crystal & space group & method & energy separation between the two highest valence bands [eV] \\
\hline
BaIn2F8 & C2/m & r2SCAN & 0.30 \\
RhNaP$_2$O$_7$ & No. 4 & r2SCAN & 0.00 \\
CuCsPS$_3$ & No. 14 & r2SCAN+rVV10 & 0.00 \\
UBa$_2$Rb$_2$O$_6$ & No. 12 & r2SCAN & 0.05 \\
C6H11Cl3O2 & P21 & r2SCAN+rVV10 & 0.00 \\
TiAlCsO$_4$ & No. 44 & r2SCAN & 0.02 \\
Mo$_3$La$_2$O$_{12}$ & No. 15 & r2SCAN & 0.00 \\
RhNaTe$_2$ & No. 164 & r2SCAN+rVV10 & 0.11 \\